First-principles data

| crystal | space group | system | functional | remark | result |
|---|---|---|---|---|---|
| Sb-doped wurtzite AlN with Sb on 16.7% of cation sites | - | fully relaxed, single Al40Sb8N48 SQS, single domain | HSE06 | the same calculation in r2SCAN+rVV10 missed its lab check | piezoelectric constant d33 3.7 pm/V; piezoelectric constant d31 -1.0 pm/V; piezoelectric constant d15 -1.3 pm/V; piezoelectric constant d33,f of a clamped film (along c) 3.11 pm/V |
| θ-aluminum(III) oxide | #12 | F(O), charge 0, spin 1/2, on the O site with 3 Al at a mean 1.79 Å, about Cs symmetry, nucleus: Al with 6 O at 1.87 to 2.00 Å, 3.35 Å from the atom with the most spin, mean of 2 alike | DD-PBE0 on HSE06 geometries | this charge is never the stable one | quadrupole coupling eQVzz/h of ²⁷Al -2.93 MHz; net spin on the atom (in its Voronoi cell) 0.004 electrons |
| bixbyite diindium trioxide | - | nearest-neighbor O(i)–H(i) pair, charge -1, C3 symmetry, atom: the defect's H, with 1 O as neighbours | r2SCAN | - | single-atom (Einstein) wavenumber (stiffest axis, with all other atoms held) 3586 cm-1; single-atom (Einstein) wavenumber (middle axis, with all other atoms held) 874 cm-1; single-atom (Einstein) wavenumber (softest axis, with all other atoms held) 860 cm-1 |
| amorphous SiO2 with 4.1 OH per nm² | - | band of the Si-O stretch of OH bonded to Si (mixed with the bend of OH bonded to Si; one mode per cell) at the reacting site after the step O-H* + Si(nPr)Cl3 → O-Si(nPr)Cl2* + HCl, 1.5 nm² cell | PBEsol | not checked against measurements; one small patch, and a learned potential made the glass; the product may have lower forms | infrared intensity (per cell, field normal to the surface) 47 km/mol |
| a single Cu adatom on Rh(110) | - | - | transition-state theory on PBEsol | the same calculation in r2SCAN+rVV10 missed its lab check on barriers; the prefactor is assumed, and may be tenfold off | rate per path of exchange with a surface atom (25 °C) 1.5e-06 s⁻¹; rate per path of exchange with a surface atom (100 °C) 0.0068 s⁻¹; rate per path of exchange with a surface atom (250 °C) 100 s⁻¹; rate per path of exchange with a surface atom (400 °C) 21000 s⁻¹ |
| gas-phase reaction Hf(N(CH3)2)3Cp + cyclo[CH2SiH2CH2SiH2] → Hf(CH2SiH2CH2SiH2N(CH3)2)(N(CH3)2)2Cp | - | second reactant: a molecular model of a carbosilane ring of two Si; surface modeled: a low-k organosilicate | PBE0-D3(BJ)//ωB97X-D3(BJ) | not checked against measurements | reaction enthalpy at 298 K -69.5 kJ/mol |
| substitutional hydrogen on an oxygen site, H_O, in amorphous indium gallium zinc oxide (In:Ga:Zn = 1:3:6) | - | Zn–H–Zn bridge in charge state 0, bonds of 1.62 and 1.89 Å, min. H···O separation 2.65 Å | r2SCAN | a learned potential made the glass | Bader charge of H -0.44 e |
| F_O defect in a-In-Ga-Zn-O with a cation ratio of In:Ga:Zn = 4:1:1 | - | on a threefold-coordinated O site with In neighbors at 2.08, 2.12 and 2.13 Å in the pristine host | DD-PBE0 | a learned potential made the glass; not checked against measurements; one site in one model | reaction energy of filling the O vacancy (negative if favourable) (from ½F2, charge 0 when empty and +1 when filled, Fermi level at the conduction band minimum) -4.36 eV; reaction energy of filling the O vacancy (negative if favourable) (from ½F2, charge +2 when empty and +1 when filled, Fermi level at the conduction band minimum) -4.61 eV |
| gaseous Ru(iPrCp)2⁺ | - | doublet, cation of: bis(isopropylcyclopentadienyl)ruthenium | ωB97X-D3(BJ) | - | Hirshfeld charge on the Ru atom 0.49 e; Hirshfeld charge on each isopropylcyclopentadienyl ligand 0.25 e; Hirshfeld spin population on the Ru atom 0.92; Hirshfeld spin population on each isopropylcyclopentadienyl ligand 0.04 |
| Mo(110) with its terrace covered by 3.6 Br per nm² | - | etch step *MoBr3 + *Br → MoBr4(g) (the Mo is an adatom, and takes Br from the terrace), 1.12 nm² surface cell | r²SCAN+rVV10 | - | zero-point correction to the activation barrier (from an intermediate) 0.00 eV |
| gas-phase reaction GeI4 + NH3 → GeI3(NH2) + HI | - | - | ωB97M(2)//PBE0-D3(BJ) | not checked against measurements | reaction enthalpy at 298 K 62.0 kJ/mol |
| gaseous Pt(cod) | - | name: (1,5-cyclooctadiene)platinum | r²SCAN-D4//ωB97X-D3(BJ) | not checked against measurements | vertical ionization energy 7.47 eV; adiabatic ionization energy 5.85 eV; vertical electron affinity 0.73 eV; adiabatic electron affinity 0.79 eV; anion vertical detachment energy 0.79 eV |